First-principles data

crystal; space group; case; theory; result; experimental value
AgSbO2; P4mm; -; r²SCAN+rVV10; directionally averaged hole effective mass (harmonic mean) 0.698 mₑ; -
cadmium tin telluride Cd3SnTe4; R3m; in the SnGe3Te4 lattice; GGA-PBEsol; "average distance from each atom to its closest neighbor 3.024 Å; average nearest-neighbor distance at the 6-coordinate Cd site 3.025 Å"; -
As; Im-3m; -; PBE+D3; bulk elastic modulus 84 GPa; As (R-3m): bulk modulus 59 GPa
SnHgSTe; P4/mmm; -; GGA-PBE; formation energy from the elements -0.2 eV per atom; -
sodium lithium phosphide Na3Li3P2; Pmmm; -; SCAN; computed minimum vertical band gap 1.021 eV; -
NaCl-type YSb; -; -; PW91; computed band gap E_g 0.0 eV; -
lead mercury fluoride PbHgF3; R3c; -; GGA-PBEsol; density of states within about 0.2 eV of the Fermi energy 0.557 states/eV per atom; -
tin lead germanide Sn2Pb3Ge5; I-4m2; -; GGA-PBE; "density of states within about 0.2 eV of the Fermi energy 0.152 states/eV per atom; polycrystalline shear modulus in the Voigt-Reuss-Hill approximation 21.23 GPa; Hill Young's modulus E_H 53.86 GPa; elastic modulus C11 69.93 GPa; elastic modulus C12 17.66 GPa; elastic modulus C13 28.86 GPa"; -